DFT results

r2SCAN+rVV10 with HSE06 band edges run on P21/c MoO2(100) on Fd-3m ZnAl2O4(111) (remark: this method failed a lab check: a barrier's change between two metals on one substrate) finished: barrier height ΦBn = 4.04 eV, barrier height ΦBp = 2.00 eV
r²SCAN run on TiAl on CdSe(0001) finished: interfacial energy = -0.17 J m-2
HSE06 with r2SCAN's spin-orbit shift run on bilayer with MoSi₂N₄ on top of Mo₀.₅W₀.₅Se₂ finished: calculated band gap of the bottom layer = 1.759 eV, calculated band gap of the top layer = 2.396 eV
r2SCAN with HSE06 band edges run on YIn/AlGaN₂ (0001̄) (remark: this method failed its lab check) finished: barrier height ΦBn = 1.47 eV, barrier height ΦBp = 2.72 eV
r2SCAN+rVV10 with HSE06 band edges run on monolayer BiOBr on ZrC(100) (remark: this method failed a lab check: a barrier's change between two contacts, against spectra) finished: barrier height ΦBp = 3.564 eV
r2SCAN+rVV10 run on TiSi₂ (111) (C49 structure)–Ag (001) interface finished: work of separation = 1.83 J m-2, work of adhesion (lesser of the work of separation and twice the metal surface energy) = 1.83 J m-2, contact angle = 66 °, interfacial distance = 1.82 Å
r2SCAN+rVV10 run on cubic GdSb (100) with a cubic LaSn₃ (100) overlayer finished: work of separation = 1.06 J m-2, shortest distance across the interface = 3.12 Å, contact potential difference = -0.83 eV
r2SCAN with HSE06 band edges run on V3Rh on CdSe(10-10) (remark: this method failed its lab check) finished: barrier height ΦBn = -0.37 eV, barrier height ΦBp = 1.79 eV
r2SCAN+rVV10 run on CaF₂ (111) (fluorite type)–CoAl (110) interface finished: interfacial distance = 2.29 Å
r2SCAN+rVV10 with HSE06 band edges run on F-43m GaAs(110) on F-43m GaP(110) (remark: this method missed its lab check) finished: band offset CBM(film) − CBM(substrate) = -0.30 eV
HSE06 + spin-orbit coupling run on In₀.₃₇₅Al₀.₆₂₅P–MgS₀.₆₈₇₅Se₀.₃₁₂₅ heterointerface on a (110) Ge substrate finished: band offset VBM(first layer) − VBM(second layer) = 1.477 eV, calculated band gap of the first layer = 2.193 eV, calculated band gap of the second layer = 3.992 eV
HSE run on tellurium substituted for germanium or silicon at the interface of Ge grown on Si(111), 1.95×10¹⁴ per cm² finished: relative energy E_rel on an interior Si lattice site (main interface site taken as zero) = 0.01 eV, energy change on moving the impurity from the main interface site to a substitutional site in the third atomic layer of Si = 0.01 eV, substitutional impurity energy in the second atomic plane of silicon, referenced to the principal interface site = 0.00 eV, relative energy E_rel on an interior Ge lattice site (main interface site taken as zero) = 0.23 eV
r2SCAN+rVV10 with dielectric-dependent hybrid r2SCAN band edges run on tetragonal ZnSnSb₂ (110) on top of tetragonal AgGaTe₂ (110) (remark: not checked against measurements) finished: band offset VBM(film) − VBM(substrate) = 0.60 eV, band offset CBM(film) − CBM(substrate) = -0.24 eV
a dielectric-dependent hybrid + spin-orbit coupling run on β-Al₀.₇₅In₀.₅Ga₀.₇₅O₃–β-Al₀.₅Ga₁.₅O₃ heterointerface on a (2̄01) β-Ga₂O₃ substrate finished: band offset CBM(second layer) − CBM(first layer) = 0.129 eV, calculated band gap of the first layer = 4.969 eV, calculated band gap of the second layer = 5.409 eV
r2SCAN+rVV10 run on cubic TaC (100) with a HfO₂ (010) (Pbca) overlayer (remark: this method missed its lab check) finished: out-of-plane static permittivity of the film's bulk crystal = 22.4, optical dielectric constant of the film's bulk crystal along the film normal = 4.88
r2SCAN+rVV10 with HSE06 band edges run on cubic GaAs (110) on top of cubic Si (110), lattice match 3 (remark: this method missed its lab check) finished: band offset VBM(film) − VBM(substrate) = 0.09 eV, band offset CBM(film) − CBM(substrate) = 0.28 eV [experiment: the interface of Si with GaAs: valence band offset 0.05 eV (Si's edge is the higher, (110) face, amorphous Si on GaAs(110), photoemission), conduction band offset 0.19 eV (GaAs's edge is the higher, (110) face, amorphous Si on GaAs(110), photoemission)]
r2SCAN+rVV10 run on Fm-3m SrF2(110) on Fm-3m Pt(110) (remark: this method missed its lab check) finished: static relative permittivity of the film normal to the interface = 6.41
r2SCAN+rVV10 run on cubic CdSe (110) with a cubic HfN (100) overlayer finished: shortest distance across the interface = 2.77 Å, interface dipole (ID) = -2.27 eV
r2SCAN+rVV10 run on bilayer FeCl2 finished: work of separation = 0.206 J m-2, interlayer shear force constant per unit area = 11.0 GPa/nm, van der Waals gap (nucleus to nucleus) = 3.077 Å
r2SCAN with HSE06 band edges run on Mo8P5 on InGaAs2(001) (remark: this method failed its lab check) finished: barrier height ΦBn = -0.01 eV, barrier height ΦBp = 0.53 eV
r2SCAN+rVV10 run on Ta₂C (011̄1) (anti-CdI2 type)–Ba (110) interface finished: work of separation = 1.67 J m-2, work of adhesion (lesser of the work of separation and twice the metal surface energy) = 0.80 J m-2, contact angle = 0 °, interfacial distance = 2.79 Å
r2SCAN+rVV10 run on tetragonal BaTiO₃ (100) with a cubic ScAs (100) overlayer (remark: this method failed a lab check: work of separation) finished: work of separation = 1.32 J m-2
r2SCAN+rVV10 run on Ni(001) on Mo2N(001) (anti-anatase structure) finished: interfacial distance = 2.02 Å
r2SCAN+rVV10 run on P63/mmc Ta2GaC(0001) on P42/mmc PtS(101) (remark: this method failed a lab check: work of separation) finished: work of separation = 3.55 J m-2